Task: estimate the DFT (r2SCAN) result for the Ru2CoNi (11-20) surface [P-6m2] (slab thickness = 7.8 Å).
Answer: computed band gap Eg 0.00 eV

Task: estimate the DFT-PBEsol result for the dihafnium nitride (11-20) surface [P-3m1] (slab thickness = 14.4 Å).
Answer: computed band gap Eg 0.00 eV

Q: What does hybrid DFT (HSE06) give for Cs2PtHgBr6 [I4/mmm]?
A: The computed band gap Eg is 2.01 eV.

Task: estimate the DFT-PBEsol result for Rh2AgAuP4O16 [C2/m].
Answer: computed band gap Eg 0.00 eV

Q: What does HSEsol+SOC give for the L21 TaNi2Al (110) surface (slab thickness = 8.4 Å)?
A: The computed band gap Eg is 0.00 eV.
Experiment gives bulk TaNi2Al (Heusler, Fm-3m) a band gap of 0 eV (a metal, no gap).

Q: What does PBE0 give for Al4GaN3As2 [P1]?
A: The computed band gap Eg is 2.56 eV.

Task: estimate the rev-vdW-DF2 result for an ultrathin sheet of HfZrS2Se2 [Cm] (number of layers: 2).
Answer: computed band gap Eg 0.73 eV

Q: What does hybrid DFT (HSE06) give for the Co3AgCu2 (11-20) surface [P3m1] (slab thickness = 3.8 Å)?
A: The computed band gap Eg is 0.00 eV.

Q: What does HSE12s give for Cr4SnS8 [F-43m] (remark: doubtful)?
A: The computed band gap Eg is 0.40 eV.

Task: estimate the hybrid DFT (HSE06) result for the (11-20) surface of InGaO2 [R-3m] (6.0 Å film).
Answer: computed band gap Eg 0.16 eV

Q: What does r2SCAN+D3(BJ) give for an ultrathin sheet of NbWMoSe6 [Cm] (layer count 1)?
A: The computed band gap Eg is 0.00 eV.

Q: What does HSE06+D3(BJ) give for an ultrathin sheet of niobium disulphide [P-6m2] (number of layers: 4)?
A: The computed band gap Eg is 0.00 eV.
In experiments on bulk NbS2 (2H, P63/mmc), the band gap is 0 eV (a metal, no gap).

Q: What does hybrid DFT (HSE06) give for the Au2Cu13 (100) surface [P-1] (slab thickness = 10.7 Å)?
A: The computed band gap Eg is 0.00 eV.

Q: What does hybrid DFT (HSE06) give for IrCo [R-3m]?
A: The computed band gap Eg is 0.00 eV.

Q: What does rMS-RPBEl give for the Mg5Pt3 (101) surface [I4/mcm] (slab thickness = 11.7 Å)?
A: The computed band gap Eg is 0.00 eV.

Q: What does hybrid DFT (HSE06) give for the (0001) surface of Pd3AuSb8 [R-3] (7.5 Å film)?
A: The computed band gap Eg is 0.00 eV.

Q: What does hybrid DFT (HSE06) give for a (11-20) thin film of CaLaPd4Ga2 (t ≈ 9 Å, outermost Ca atoms replaced with Sr)?
A: The computed band gap Eg is 0.00 eV.

Q: What does PBEsol+DMFT give for the (010) surface of Co4Pt3Ni [Immm] (7.5 Å film)?
A: The computed band gap Eg is 0.00 eV.

Task: estimate the hybrid DFT (HSE06) result for PrAgSb2 [P4/nmm].
Answer: computed band gap Eg 0.00 eV

Task: estimate the r2SCAN+rVV10 result for CrMnAl2 [P4mm].
Answer: computed band gap Eg 0.00 eV

Task: estimate the hybrid DFT (HSE06) result for the CuTiGe (010) surface [Pnma] (slab thickness = 7.6 Å).
Answer: computed band gap Eg 0.00 eV

Task: estimate the r2SCAN+rVV10 result for Rb2MgI4 [I4/mmm].
Answer: computed band gap Eg 3.16 eV

Q: What does WC give for the (100) surface of Pd4Au3In2 [C2/m] (8.3 Å film)?
A: The computed band gap Eg is 0.00 eV.

Task: estimate the HSEsol+SOC result for a (100) film of RuIn3 (about 7 Å thick, with Pb for the outermost In).
Answer: computed band gap Eg 0.00 eV